First-principles data

orthorhombic Zr3Ru6SnGe2 (No. 71) by r2SCAN → average bond length from Ge to its 8 closest atoms 2.716 angstrom